Relaxed structures from a DFT study of B on Ge's site at the 90° Shockley partial in Ge (Fd-3m)

They can include metastable forms and reference structures, such as a clean host or a free molecule. Learned potentials proposed many of the starting structures, and made any amorphous part.

The defect in the dipole's cell (BGe575, charge -1), relaxed in r2SCAN:
576
Lattice="19.6666 -19.7399 -0.006 21.9507 19.7399 -0.0039 0 0 16.0607" pbc="T T T"
Ge 17.186 -13.559 0.049
Ge 24.116 -13.544 0.039
Ge 19.497 -12.734 0.038
Ge 26.383 -12.663 0.027
Ge 12.456 -10.284 0.036
Ge 19.466 -10.272 -0.007
Ge 14.795 -9.448 -0.001
Ge 32.076 6.044 0.046
Ge 27.413 9.454 -0.002
Ge 29.753 10.288 0.033
Ge 15.821 12.709 0.031
Ge 22.707 12.747 0.038
Ge 18.091 13.57 0.04
Ge 25.02 13.567 0.049
Ge 21.94 -16.849 0.101
Ge 17.288 -16.02 0.094
Ge 7.798 -6.946 0.056
Ge 10.13 -6.04 0.05
Ge 10.119 -3.516 0.072
Ge 32.898 -3.145 0.076
Ge 5.271 -2.868 0.116
Ge 36.934 2.874 0.109
Ge 9.039 3.033 0.115
Ge 32.085 3.521 0.065
Ge 4.544 3.74 0.101
Ge 34.407 6.951 0.051
Ge 17.99 16.023 0.097
Ge 24.913 16.029 0.095
Ge 20.26 16.866 0.102
Ge 39.621 -0.412 0.196
Ge 2.583 0.427 0.203
Ge 4.938 -0.406 0.269
Ge 37.265 0.415 0.263
Ge 32.696 -0.714 0.526
Ge 9.486 0.654 0.549
Ge 30.337 -0.718 1.464
Ge 11.862 0.671 1.491
Ge 30.015 -3.158 1.618
Ge 27.661 -3.744 1.844
Ge 16.448 -0.41 1.762
Ge 23.405 -0.405 1.822
Ge 18.81 0.415 1.824
Ge 25.767 0.418 1.757
Ge 29.779 -10.211 1.93
Ge 25.237 -6.984 1.936
Ge 32.054 -7.023 1.872
Ge 20.669 -6.16 1.94
Ge 27.534 -6.178 1.9
Ge 20.784 -3.698 1.899
Ge 13.732 -3.627 1.898
Ge 16.136 -2.86 1.891
Ge 23.12 -2.858 1.885
Ge 19.1 2.868 1.886
Ge 26.077 2.867 1.888
Ge 12.307 3.053 1.862
Ge 28.48 3.631 1.896
Ge 21.434 3.709 1.897
Ge 14.619 3.763 1.875
Ge 14.675 6.204 1.916
Ge 21.542 6.172 1.94
Ge 16.977 7.003 1.939
Ge 10.122 7.114 1.933
Ge 12.42 10.293 1.917
Ge 22.957 -12.727 2.039
Ge 15.971 -10.273 2.011
Ge 22.923 -10.272 1.991
Ge 18.301 -9.453 1.996
Ge 11.288 -9.423 2.044
Ge 25.213 -9.426 1.977
Ge 18.337 -6.986 1.952
Ge 11.304 -6.912 2.046
Ge 34.341 -6.234 2.039
Ge 13.664 -6.113 1.959
Ge 34.226 -3.803 2.036
Ge 28.545 6.117 1.959
Ge 7.853 6.266 2.045
Ge 30.904 6.916 2.042
Ge 23.873 6.997 1.951
Ge 16.995 9.448 1.98
Ge 30.919 9.427 2.042
Ge 23.905 9.463 1.996
Ge 19.287 10.289 1.994
Ge 26.236 10.278 2.01
Ge 19.245 12.745 2.04
Ge 18.48 -16.848 2.109
Ge 20.771 -16.016 2.1
Ge 13.667 -13.594 2.067
Ge 20.665 -13.559 2.051
Ge 15.993 -12.748 2.051
Ge 6.585 -6.145 2.07
Ge 6.504 -3.669 2.109
Ge 36.465 -2.89 2.083
Ge 8.824 -2.766 2.12
Ge 33.376 2.75 2.103
Ge 5.689 2.901 2.119
Ge 35.693 3.668 2.099
Ge 7.91 3.833 2.11
Ge 26.21 12.753 2.05
Ge 21.539 13.572 2.052
Ge 21.427 16.03 2.101
Ge 23.72 16.858 2.111
Ge 1.468 -0.416 2.204
Ge 40.736 0.428 2.196
Ge 36.144 -0.437 2.289
Ge 6.048 0.448 2.3
Ge 8.429 -0.322 2.486
Ge 33.753 0.297 2.451
Ge 29.29 0.28 3.55
Ge 12.929 -0.308 3.574
Ge 26.888 -0.423 3.739
Ge 15.328 0.43 3.745
Ge 30.929 -3.91 3.808
Ge 26.587 -2.871 3.845
Ge 19.931 -0.417 3.838
Ge 22.285 0.427 3.837
Ge 28.632 -9.431 3.941
Ge 28.64 -7.013 3.915
Ge 30.957 -6.31 3.913
Ge 24.125 -6.143 3.937
Ge 17.287 -3.695 3.905
Ge 24.256 -3.685 3.883
Ge 19.65 -2.872 3.902
Ge 12.561 -2.759 3.898
Ge 29.653 2.739 3.884
Ge 15.669 2.877 3.873
Ge 22.567 2.882 3.901
Ge 17.989 3.699 3.898
Ge 24.929 3.704 3.903
Ge 11.257 3.94 3.894
Ge 18.09 6.159 3.941
Ge 11.261 6.343 3.928
Ge 13.571 7.063 3.92
Ge 13.565 9.488 3.929
Ge 26.373 -12.683 4.042
Ge 19.467 -10.272 4.008
Ge 26.344 -10.248 3.99
Ge 14.795 -9.449 4.014
Ge 21.779 -9.443 3.994
Ge 14.826 -6.963 3.971
Ge 21.813 -6.981 3.952
Ge 17.181 -6.162 3.954
Ge 25.029 6.171 3.954
Ge 20.401 6.997 3.953
Ge 27.384 6.969 3.971
Ge 20.43 9.458 3.996
Ge 27.413 9.454 4.014
Ge 15.863 10.273 3.991
Ge 22.742 10.284 4.009
Ge 29.753 10.288 4.048
Ge 15.828 12.706 4.038
Ge 21.936 -16.854 4.116
Ge 17.286 -16.021 4.108
Ge 17.185 -13.559 4.064
Ge 24.107 -13.554 4.054
Ge 19.497 -12.735 4.052
Ge 12.455 -10.285 4.05
Ge 7.798 -6.946 4.072
Ge 10.13 -6.04 4.066
Ge 10.119 -3.516 4.088
Ge 33.155 -3.035 4.102
Ge 5.27 -2.868 4.131
Ge 36.93 2.874 4.121
Ge 9.039 3.035 4.13
Ge 32.089 3.51 4.074
Ge 4.539 3.732 4.116
Ge 32.077 6.037 4.059
Ge 34.407 6.949 4.065
Ge 22.707 12.747 4.053
Ge 18.093 13.572 4.053
Ge 25.02 13.566 4.064
Ge 17.965 16.025 4.091
Ge 24.913 16.029 4.109
Ge 20.243 16.864 4.108
Ge 39.616 -0.413 4.208
Ge 2.582 0.424 4.218
Ge 4.938 -0.407 4.284
Ge 37.259 0.413 4.272
Ge 32.72 -0.656 4.552
Ge 9.485 0.655 4.564
Ge 30.347 -0.669 5.501
Ge 11.862 0.673 5.505
Ge 29.912 -3.053 5.84
Ge 16.449 -0.409 5.779
Ge 23.408 -0.406 5.836
Ge 18.811 0.415 5.84
Ge 25.769 0.417 5.772
Ge 29.775 -10.218 5.946
Ge 32.082 -7.081 5.939
Ge 27.537 -6.183 5.923
Ge 20.795 -3.698 5.908
Ge 27.597 -3.743 5.885
Ge 13.733 -3.627 5.914
Ge 16.139 -2.86 5.908
Ge 23.134 -2.86 5.891
Ge 19.1 2.868 5.902
Ge 26.079 2.866 5.902
Ge 12.306 3.055 5.876
Ge 28.487 3.619 5.905
Ge 21.434 3.709 5.914
Ge 14.617 3.768 5.886
Ge 14.672 6.211 5.925
Ge 10.12 7.108 5.949
Ge 15.973 -10.271 6.026
Ge 22.921 -10.272 6.008
Ge 18.303 -9.452 6.01
Ge 25.211 -9.429 5.993
Ge 18.339 -6.985 5.967
Ge 25.236 -6.984 5.951
Ge 20.671 -6.16 5.955
Ge 13.664 -6.113 5.974
Ge 28.548 6.108 5.97
Ge 21.542 6.172 5.956
Ge 16.977 7.003 5.953
Ge 23.873 6.996 5.967
Ge 16.994 9.448 5.994
Ge 23.905 9.462 6.012
Ge 12.431 10.246 5.952
Ge 19.285 10.29 6.007
Ge 26.236 10.276 6.027
Ge 18.478 -16.849 6.124
Ge 20.769 -16.017 6.115
Ge 13.67 -13.589 6.083
Ge 20.663 -13.56 6.066
Ge 15.995 -12.745 6.066
Ge 22.956 -12.728 6.055
Ge 11.289 -9.424 6.059
Ge 11.304 -6.912 6.061
Ge 34.355 -6.246 6.051
Ge 6.585 -6.146 6.085
Ge 34.284 -3.815 6.105
Ge 6.502 -3.669 6.125
Ge 36.507 -2.888 6.12
Ge 8.822 -2.766 6.135
Ge 33.381 2.769 6.126
Ge 5.687 2.898 6.135
Ge 35.699 3.675 6.116
Ge 7.909 3.829 6.126
Ge 7.85 6.261 6.061
Ge 30.906 6.912 6.055
Ge 30.92 9.425 6.056
Ge 19.245 12.746 6.054
Ge 26.21 12.752 6.067
Ge 21.539 13.573 6.066
Ge 21.419 16.03 6.109
Ge 23.714 16.857 6.122
Ge 1.465 -0.417 6.218
Ge 40.733 0.426 6.209
Ge 36.154 -0.436 6.309
Ge 6.047 0.446 6.316
Ge 8.429 -0.322 6.5
Ge 33.773 0.326 6.489
Ge 12.928 -0.307 7.588
Ge 29.288 0.305 7.592
Ge 26.886 -0.418 7.759
Ge 15.326 0.435 7.759
Ge 28.632 -7.02 7.941
Ge 30.948 -6.319 7.94
Ge 30.944 -3.919 7.91
Ge 17.296 -3.695 7.92
Ge 24.233 -3.685 7.913
Ge 19.663 -2.873 7.917
Ge 26.552 -2.863 7.889
Ge 12.559 -2.758 7.912
Ge 19.935 -0.417 7.853
Ge 22.289 0.424 7.853
Ge 29.652 2.757 7.912
Ge 15.665 2.885 7.889
Ge 22.57 2.88 7.916
Ge 17.988 3.7 7.913
Ge 24.932 3.701 7.919
Ge 11.257 3.938 7.91
Ge 11.26 6.34 7.946
Ge 13.575 7.044 7.944
Ge 19.466 -10.272 8.024
Ge 26.341 -10.251 8.007
Ge 14.796 -9.448 8.029
Ge 21.777 -9.443 8.01
Ge 28.631 -9.438 7.959
Ge 14.828 -6.962 7.986
Ge 21.813 -6.982 7.968
Ge 17.183 -6.162 7.969
Ge 24.124 -6.145 7.956
Ge 18.088 6.159 7.957
Ge 25.031 6.168 7.969
Ge 20.399 6.998 7.968
Ge 27.389 6.957 7.987
Ge 27.415 9.447 8.029
Ge 13.575 9.462 7.963
Ge 20.428 9.46 8.011
Ge 15.867 10.268 8.009
Ge 22.741 10.285 8.024
Ge 21.935 -16.855 8.131
Ge 17.287 -16.02 8.124
Ge 17.186 -13.559 8.08
Ge 24.105 -13.556 8.069
Ge 19.497 -12.735 8.068
Ge 26.372 -12.685 8.057
Ge 12.456 -10.284 8.066
Ge 7.798 -6.948 8.086
Ge 10.13 -6.041 8.081
Ge 10.118 -3.517 8.102
Ge 33.165 -3.023 8.132
Ge 5.265 -2.869 8.146
Ge 36.931 2.875 8.139
Ge 9.039 3.032 8.146
Ge 32.091 3.519 8.098
Ge 4.538 3.731 8.131
Ge 32.077 6.043 8.077
Ge 34.409 6.951 8.081
Ge 29.753 10.286 8.063
Ge 15.832 12.701 8.059
Ge 22.705 12.748 8.068
Ge 18.098 13.57 8.07
Ge 25.018 13.567 8.079
Ge 17.992 16.023 8.126
Ge 24.906 16.029 8.124
Ge 20.262 16.865 8.132
Ge 39.621 -0.413 8.225
Ge 2.579 0.423 8.233
Ge 4.935 -0.407 8.299
Ge 37.266 0.415 8.293
Ge 32.722 -0.646 8.574
Ge 9.485 0.654 8.579
Ge 30.349 -0.671 9.532
Ge 11.862 0.672 9.521
Ge 16.448 -0.409 9.79
Ge 25.772 0.416 9.797
Ge 20.797 -3.697 9.934
Ge 27.599 -3.742 9.91
Ge 13.733 -3.626 9.927
Ge 29.915 -3.05 9.93
Ge 16.138 -2.859 9.918
Ge 23.138 -2.859 9.929
Ge 23.41 -0.406 9.856
Ge 18.811 0.416 9.853
Ge 19.1 2.868 9.916
Ge 26.08 2.865 9.922
Ge 12.306 3.054 9.893
Ge 28.489 3.612 9.938
Ge 21.434 3.709 9.927
Ge 14.617 3.768 9.909
Ge 15.974 -10.271 10.042
Ge 22.921 -10.272 10.024
Ge 29.775 -10.217 9.967
Ge 18.304 -9.451 10.027
Ge 25.212 -9.429 10.011
Ge 32.082 -7.081 9.963
Ge 18.34 -6.985 9.982
Ge 25.237 -6.984 9.97
Ge 20.672 -6.159 9.972
Ge 27.538 -6.182 9.95
Ge 13.664 -6.113 9.989
Ge 28.549 6.104 9.994
Ge 14.671 6.211 9.954
Ge 21.541 6.172 9.97
Ge 16.977 7.002 9.971
Ge 23.873 6.996 9.981
Ge 10.12 7.108 9.966
Ge 16.994 9.446 10.014
Ge 23.905 9.463 10.025
Ge 12.431 10.246 9.971
Ge 19.285 10.289 10.026
Ge 26.236 10.277 10.039
Ge 18.478 -16.848 10.141
Ge 20.769 -16.017 10.131
Ge 13.671 -13.589 10.099
Ge 20.664 -13.56 10.082
Ge 15.996 -12.745 10.082
Ge 22.957 -12.728 10.071
Ge 11.288 -9.424 10.075
Ge 11.304 -6.912 10.075
Ge 34.357 -6.247 10.067
Ge 6.584 -6.146 10.099
Ge 34.289 -3.817 10.129
Ge 6.502 -3.669 10.139
Ge 36.51 -2.888 10.141
Ge 8.822 -2.766 10.149
Ge 33.382 2.768 10.147
Ge 5.687 2.898 10.15
Ge 35.699 3.675 10.133
Ge 7.909 3.829 10.141
Ge 7.85 6.261 10.077
Ge 30.906 6.913 10.074
Ge 30.919 9.425 10.072
Ge 19.245 12.746 10.074
Ge 26.209 12.752 10.08
Ge 21.539 13.572 10.083
Ge 21.42 16.029 10.138
Ge 23.715 16.857 10.144
Ge 1.466 -0.417 10.236
Ge 40.734 0.427 10.228
Ge 36.156 -0.436 10.325
Ge 6.047 0.446 10.33
Ge 8.428 -0.322 10.516
Ge 33.775 0.325 10.515
Ge 12.929 -0.308 11.603
Ge 29.304 0.267 11.644
Ge 26.893 -0.422 11.781
Ge 15.328 0.43 11.774
Ge 17.287 -3.695 11.933
Ge 24.261 -3.684 11.944
Ge 19.649 -2.872 11.931
Ge 26.595 -2.868 11.937
Ge 12.56 -2.759 11.926
Ge 19.93 -0.417 11.867
Ge 22.285 0.427 11.867
Ge 29.658 2.733 11.944
Ge 15.669 2.877 11.904
Ge 22.567 2.882 11.931
Ge 17.989 3.699 11.928
Ge 24.929 3.704 11.934
Ge 11.257 3.94 11.926
Ge 19.468 -10.271 12.039
Ge 26.344 -10.248 12.023
Ge 14.795 -9.448 12.044
Ge 21.78 -9.442 12.027
Ge 28.632 -9.431 11.977
Ge 14.827 -6.963 12.001
Ge 21.814 -6.981 11.984
Ge 28.64 -7.012 11.967
Ge 30.958 -6.313 11.966
Ge 17.181 -6.162 11.984
Ge 24.127 -6.142 11.975
Ge 30.936 -3.914 12.011
Ge 18.09 6.159 11.973
Ge 25.029 6.171 11.983
Ge 11.261 6.343 11.963
Ge 20.401 6.997 11.983
Ge 27.384 6.968 12
Ge 13.57 7.063 11.969
Ge 13.564 9.489 11.999
Ge 20.43 9.458 12.027
Ge 27.413 9.454 12.042
Ge 15.864 10.27 12.026
Ge 22.742 10.284 12.039
Ge 21.936 -16.853 12.147
Ge 17.287 -16.02 12.14
Ge 17.186 -13.558 12.096
Ge 24.107 -13.554 12.085
Ge 19.498 -12.734 12.084
Ge 26.373 -12.682 12.073
Ge 12.456 -10.284 12.081
Ge 7.798 -6.946 12.101
Ge 10.13 -6.041 12.096
Ge 10.118 -3.516 12.117
Ge 32.091 3.514 12.119
Ge 4.539 3.732 12.147
Ge 32.077 6.04 12.094
Ge 34.408 6.95 12.097
Ge 29.752 10.289 12.078
Ge 15.83 12.701 12.079
Ge 22.706 12.747 12.084
Ge 18.094 13.572 12.089
Ge 25.019 13.567 12.094
Ge 24.913 16.029 12.14
Ge 33.17 -3.034 12.155
Ge 5.27 -2.868 12.161
Ge 39.619 -0.413 12.243
Ge 2.581 0.424 12.249
Ge 36.931 2.874 12.156
Ge 9.039 3.034 12.162
Ge 17.968 16.024 12.16
Ge 20.246 16.863 12.156
Ge 4.937 -0.407 12.315
Ge 37.264 0.414 12.312
Ge 32.721 -0.657 12.592
Ge 9.485 0.655 12.594
Ge 11.862 0.671 13.536
Ge 30.356 -0.759 13.58
Ge 16.448 -0.41 13.807
Ge 25.766 0.417 13.81
Ge 20.784 -3.698 13.942
Ge 13.732 -3.627 13.943
Ge 16.136 -2.86 13.935
Ge 23.119 -2.857 13.932
Ge 23.404 -0.405 13.868
Ge 18.81 0.415 13.869
Ge 19.1 2.868 13.932
Ge 26.077 2.867 13.935
Ge 12.307 3.053 13.908
Ge 28.482 3.63 13.944
Ge 21.434 3.709 13.943
Ge 14.619 3.763 13.92
Ge 22.925 -10.27 14.04
Ge 29.777 -10.212 13.984
Ge 18.302 -9.452 14.041
Ge 25.215 -9.424 14.027
Ge 18.338 -6.986 13.996
Ge 25.242 -6.98 13.986
Ge 32.05 -7.022 14.033
Ge 20.668 -6.16 13.986
Ge 27.539 -6.171 13.974
Ge 13.664 -6.113 14.004
Ge 27.682 -3.735 13.954
Ge 28.545 6.116 14.002
Ge 14.675 6.204 13.963
Ge 21.542 6.172 13.986
Ge 16.977 7.003 13.986
Ge 23.873 6.997 13.996
Ge 10.121 7.113 13.982
Ge 16.995 9.448 14.029
Ge 23.905 9.463 14.041
Ge 12.417 10.294 14.008
Ge 19.287 10.288 14.04
Ge 20.771 -16.016 14.146
Ge 13.669 -13.591 14.114
Ge 20.665 -13.559 14.098
Ge 15.994 -12.746 14.097
Ge 22.958 -12.726 14.086
Ge 15.972 -10.272 14.057
Ge 11.288 -9.423 14.09
Ge 11.304 -6.912 14.091
Ge 34.345 -6.243 14.077
Ge 6.585 -6.145 14.115
Ge 7.852 6.265 14.093
Ge 30.904 6.916 14.087
Ge 30.919 9.428 14.087
Ge 26.236 10.278 14.055
Ge 19.245 12.744 14.089
Ge 26.21 12.753 14.096
Ge 21.539 13.572 14.098
Ge 21.428 16.03 14.148
Ge 18.48 -16.847 14.156
Ge 34.239 -3.819 14.186
Ge 6.504 -3.669 14.155
Ge 30.049 -3.162 14.168
Ge 36.469 -2.892 14.178
Ge 8.824 -2.766 14.165
Ge 40.736 0.428 14.242
Ge 33.382 2.758 14.166
Ge 5.689 2.9 14.165
Ge 35.697 3.672 14.15
Ge 7.91 3.832 14.157
Ge 23.721 16.859 14.156
Ge 1.468 -0.416 14.251
Ge 36.15 -0.436 14.343
Ge 6.048 0.447 14.346
Ge 8.429 -0.322 14.531
Ge 33.768 0.312 14.537
Ge 12.929 -0.308 15.619
Ge 29.29 0.31 15.614
Ge 26.889 -0.425 15.788
Ge 15.328 0.43 15.79
Ge 17.287 -3.695 15.95
Ge 24.231 -3.685 15.941
Ge 19.65 -2.872 15.946
Ge 26.551 -2.874 15.917
Ge 12.56 -2.759 15.942
Ge 19.93 -0.417 15.883
Ge 22.284 0.427 15.883
Ge 29.647 2.76 15.943
Ge 15.668 2.878 15.919
Ge 22.567 2.882 15.946
Ge 17.989 3.7 15.943
Ge 24.928 3.705 15.948
Ge 11.257 3.938 15.941
Ge 26.366 -10.222 16.037
Ge 21.777 -9.443 16.041
Ge 28.658 -9.388 15.989
Ge 14.827 -6.963 16.016
Ge 21.811 -6.982 15.998
Ge 28.701 -6.96 15.971
Ge 17.181 -6.162 15.999
Ge 24.12 -6.144 15.986
Ge 30.95 -6.002 15.972
B 30.961 -3.913 15.961
Ge 18.09 6.159 15.987
Ge 25.029 6.172 15.999
Ge 11.261 6.34 15.976
Ge 13.574 7.05 15.974
Ge 20.401 6.997 15.998
Ge 27.384 6.968 16.015
Ge 13.572 9.47 15.994
Ge 20.43 9.458 16.042
Ge 15.864 10.276 16.04
Ge 22.742 10.284 16.054
